According to WC, the Ca-Zn-Al compound Ca₆ZnAl (No. 139) (remark: doubtful: it includes the strain energy of another functional's geometry) has a formation energy of -0.1 eV per atom.
According to PBEsol, lanthanum iridium germanide (LaIrGe) (No. 194) has a formation energy of -0.8 eV per atom.
At the r²SCAN level, the Sc-Zr-Cu compound ScZr₃Cu₄ (No. 123) shows a formation energy of -0.1 eV per atom.
According to SevenNet-0 (machine-learned potential), the Hf-Pd-In compound HfPd₄In₃ (No. 139) (remark: doubtful: it relaxed to a cell whose proportions differ from the given one's by over 8%) has a formation energy of -0.6 eV per atom.
According to HSE06+D3(BJ), CuO₂F₂ (No. 12) has a formation energy of -1.0 eV per atom.
According to PBEsol, In₂GaAs₂Sb (No. 119) has a formation energy of -0.1 eV per atom.
At the HSE06 level, nickel phosphide (Ni₃P) (No. 63) (remark: doubtful: it includes the strain energy of another functional's geometry) shows a formation energy of -0.5 eV per atom. Experiment gives Ni3P (I-4) a formation enthalpy of -50.2 kcal/mol (298 K).
According to PET-MAD-S 1.6 (machine-learned potential), In₃Ga₂As₃Sb₂ (No. 44) has a formation energy of -0.3 eV per atom.
According to BLYP, monoclinic La₂SiO₅ (remark: doubtful: it includes the strain energy of another functional's geometry) has a formation energy of -3.4 eV per atom.
At the HSE06 level, Sc3TeSe (P21/m) (remark: doubtful: it includes the strain energy of another functional's geometry) shows a formation energy of -1.2 eV per atom.
According to r2SCAN+D4, BeSiP2 (I-42d) has a formation energy of -0.5 eV per atom.
According to optB86b-vdW, MgSc2O (R3m) (remark: doubtful: it includes the strain energy of another functional's geometry) has a formation energy of -1.6 eV per atom.
At the PET-OMat-S (machine-learned potential) level, the Ca-Cu compound Ca₂Cu (No. 62) shows a formation energy of -0.1 eV per atom.
According to r²SCAN, barium magnesium zinc antimonide (Ba₃Mg₄Zn₂Sb₆) (No. 157) has a formation energy of -0.8 eV per atom.
According to AM05, chromium copper telluride (Cr₄CuTe₈) (No. 216) (remark: doubtful: it includes the strain energy of another functional's geometry) has a formation energy of -0.1 eV per atom.
At the r²SCAN level, In2AlGaO6 (Cm) (remark: doubtful: it includes the strain energy of another functional's geometry) shows a formation energy of -2.2 eV per atom.